Simulation summary

monoclinic HfO$_2$(-111), starting from the bare surface, with 2 Cl put in place of O at 5.3 per nm², recoil ejection of HfCl2 from the surface, Hf at z$_{top}$ − 5.73 Å (z$_{top}$ = highest atom), HfCl$_2$ kicked as one unit along the outward normal with its shared ligands, bonded to the surface via 4 Hf-O and 2 Cl-Hf, A = 1.31 nm², T = 0 K, 19.99 eV recoil, single trajectory, fragment = kicked atoms + ligands that went with them − any that came off; r2SCAN molecular dynamics (remark: may be off, as the trajectory didn't conserve energy well); force pulling the departing fragment back (at 363.38 fs) 2.39 eV/Å; force pulling the departing fragment back (at 404.12 fs) -1.12 eV/Å; force pulling the departing fragment back (at 448.19 fs) -0.45 eV/Å; force pulling the departing fragment back (at 492.64 fs) -1.29 eV/Å